Calculated properties

We ran r²SCAN on Cu3N (copper nitride) in Pm-3m, #221 (under +1.8% shear between [001] and [110]) and found that its calculated smallest direct gap is 0.767 eV. In experiments on Cu3N (Pm-3m), the smallest direct gap is 2.15 eV (film, direct, activated reactive evaporation).
We ran v2-sregTM on Cr2VHfN2 in Amm2, #38 and found that its net magnetization is 0.3 μ_B/atom.
We ran HSE on V2Nb3Te4 in Cm, #8 (in the unit cell of Ta2Nb3Te4) and found that its D(E) averaged from about 0.2 eV below to about 0.2 eV above E_F is 0.517 states/eV per atom.
We ran HLE17 on CdBa2P2 in Cmc21, #36 and found that its calculated E_gap is 1.3 eV.
When Co4Ni4N in I4/mmm is calculated with GGA-PBEsol, the unit cell dimension a is 4.987 angstrom, the c is 7.196 angstrom, the D_calc is 8.991 g/cm^3, the average nearest-neighbor distance is 1.988 angstrom, the shortest Ni nearest-neighbour distance is 1.865 angstrom and the distance from Ni to its farthest first-shell neighbor is 2.520 angstrom.
When CuAg2F4 in Cmce, #64 ((001) plane strained biaxially by +1%) is calculated with PBEsol+DMFT, the calculated E_gap is 1.9 eV.
We ran GGA-PBEsol on WNb11 in Immm, #71 (-1.5% [010] uniaxial strain) and found that its D(E) averaged from about 0.4 eV below to about 0.4 eV above E_F is 1.283 states/eV per atom, its strain-induced change in total energy is 0.780 meV atom⁻¹ and its uniaxial normal stress (compression negative) is -0.787 GPa.
When Rb3NbO4 in I-42m (+1.5% biaxial strain in the (100) plane) is calculated with GGA-PBEsol, the V/N is 24 Å³/atom.
We ran GGA-PBEsol on Ge4SSeTe2 in Fmm2, #42 and found that its heat of formation is -0.1 eV atom⁻¹.
We ran r²SCAN on HfGe in Immm, #71 and found that its D(E) averaged from about 0.2 eV below to about 0.2 eV above E_F is 0.762 states/eV per atom, its mean magnitude of the group velocity on the Fermi surface is 4.197 10⁵ m/s, its arithmetic mean of the Voigt and Reuss shear moduli is 60.30 GPa, its Young's modulus E in the Hill approximation is 156.3 GPa, its Poisson's ratio (Voigt–Reuss–Hill average) is 0.296 and its speed of sound (longitudinal, polycrystalline) is 4.349 km/s.
When WV3Ta2 in R-3m, #166 ((11-20) plane strained biaxially by -2%) is calculated with PET-OMAD-S (machine-learned potential), the V/N is 15 Å³/atom.
When VMgF6 in C2/m, #12 is calculated with r2SCAN+D3(BJ), the highest spin magnetic moment among all atomic sites is 0.839 μ_B.